Simulation summary

| Crystal | Space group | System | Functional | Result |
|---|---|---|---|---|
| LuOF | Pnma | - | DFT (LDA) | volume 12.3 Å³ per atom |
| MgAgSr2 | P4/mmm | using the Sr2AgZn cell parameters | DFT (LDA) | calculated band gap 0.00 eV |
| Ag2GaAlSe4 | I-42m | - | r2SCAN+D4+SOC | calculated band gap 0.76 eV |
| AlPt | Pmmn | - | DFT-HSE06 | density of states within about 0.2 eV of the Fermi level 0.270 states/eV per atom; mean Fermi velocity 8.588 10⁵ m/s |